{"formula": "Cd2ScGe", "sg": "P4/mmm", "xc": "hybrid DFT (HSE06)", "lowest optical phonon at the zone centre (negative if imaginary) [cm⁻¹]": 71.47}
{"formula": "Sb4S5", "sg": "P21", "case": "at 3 GPa", "xc": "r²SCAN+D3(BJ)", "lowest optical phonon at the zone centre (negative if imaginary) [cm⁻¹]": 31.85}